InGaZnO4 in a low-density amorphous state at 5.24 g/cm³, O atom (bonded to 1 In and 2 Zn; 3.56 Å from the defect) at an O vacancy (charge 0; the missing O was bonded to 1 Ga and 3 Zn; nearest metals Ga at 1.6 Å, Zn at 1.7 Å, Zn at 2.5 Å, Zn at 2.6 Å and Zn at 3.7 Å) by LAK on r2SCAN geometries (remark: such values missed their lab check; a learned potential made the glass) => ¹⁷O C_Q 4.58 MHz